DFT results

r²SCAN run on Na [Im-3m] finished: enthalpy of formation = 0.00 eV per atom
r2SCAN+rVV10 run on Nb₂KSe₄ [Pmm2] finished: enthalpy of formation = -1.21 eV per atom
r²SCAN run on Pb₄Mn [P3̄m1] finished: enthalpy of formation = 0.12 eV per atom
r2SCAN+rVV10 run on Co₂Cs₈S₅Cl₃ [Cm] finished: enthalpy of formation = -1.42 eV per atom
r2SCAN+U run on MnBaO₂ [I4̄2d] finished: enthalpy of formation = -2.37 eV per atom
r²SCAN run on SrKCsI₄ [Imma] finished: enthalpy of formation = -1.80 eV per atom
r²SCAN run on PbCdSe₂O₈ [P321] finished: enthalpy of formation = -0.97 eV per atom
HSE06 run on Ca₂CO₄ [Pnma] finished: enthalpy of formation = -2.43 eV per atom
r²SCAN run on zinc-blende FeAs [F-43m] finished: enthalpy of formation = 0.21 eV per atom; vs experiment: FeAs (westerveldite, Pnma): formation enthalpy = -43.51 kJ/mol (298.15 K)
r2SCAN+rVV10 run on Ba3Pb4Te7 [R3] finished: enthalpy of formation = -1.16 eV per atom
r²SCAN run on AlAuHf [P6̄m2], NM calculation finished: enthalpy of formation = -0.59 eV per atom
PBE run on AlKSeS [Cc] finished: enthalpy of formation = -1.20 eV per atom
r²SCAN run on Al₂FeRbF₉ [Cmmm] finished: enthalpy of formation = -3.42 eV per atom
PBE run on europium(II) sulfate (EuSO₄) [Cmcm] finished: enthalpy of formation = -2.11 eV per atom
r2SCAN+rVV10 run on KYBe4N4 [I4/mcm] finished: enthalpy of formation = -1.20 eV per atom
r2SCAN+rVV10 run on CuInI2 [I4/mcm] finished: enthalpy of formation = -0.32 eV per atom